a-InGaZnO4 (low density, 5.24 g/cc), In atom (with a share of the trapped electrons; neighbours O at 2.15, 2.16, 2.21, 2.34 and 2.50 Å; nearest metal In at 3.04 Å; 3.4 Å from the defect) at an O vacancy holding one H (charge -1; as H on metal; the missing O was bonded to 1 In, 1 Ga and 1 Zn; nearest metals Ga at 1.8 Å, Zn at 2.1 Å, In at 2.3 Å, Zn at 2.9 Å and Zn at 3.2 Å)
functional: r2SCAN ΔSCF
remark: not checked against measurements; a learned potential made the glass; it may ionize in a larger cell; metals trap two of the electrons, and in HSE06 such forms are almost never as stable as charge +1; without the cell's charged background, about 0.2 eV higher per unit of positive charge
core-level In 3d binding-energy shift (relative to its element's mean in the defect-free film): -0.51 eV